Simulation summary

[PBEsol+D3] AlBiF6 in R-3, No. 148 (remark: doubtful: it relaxed to a cell whose proportions differ from the given one's by over 8%): conduction-band effective mass = 0.93 m₀
[DD-RSH-CAM] LuScCu2O2Te2 in P4mm: theoretical energy gap = 1.52 eV
[r2SCAN+SOC] GaZr5 in P4/mmm, No. 123: density of electronic states g(E) within roughly 0.2 eV on either side of the Fermi level = 1.130 states/eV per atom
[DFT (PBEsol)] CaKBN2 in I-4m2, No. 119 (remark: doubtful: the cell is unstable against strain in DFT): elastic stiffness constant C11 = 52.32 GPa, elastic stiffness constant C12 = 70.15 GPa, elastic stiffness constant C13 = 35.85 GPa, elastic stiffness constant C33 = 53.91 GPa, elastic stiffness constant C44 = -2.42 GPa
[optB88-vdW] ZrTaN2 in Pmc2_1, No. 26: density of electronic states g(E) within roughly 0.2 eV on either side of the Fermi level = 0.355 states/eV per atom
[r2SCAN meta-GGA] Y2LaNi in P4mm (remark: doubtful): bulk resistivity × MFP, c direction = 17.59 10⁻¹⁶ Ω m²
[r2SCAN meta-GGA] CsRbCd2P2 in P-3m1: theoretical energy gap = 0.65 eV
[r2SCAN+SOC] CdInAs2 in P2/m, No. 10: density of electronic states g(E) within roughly 0.2 eV on either side of the Fermi level = 0.389 states/eV per atom, average Fermi velocity = 7.300 10⁵ m/s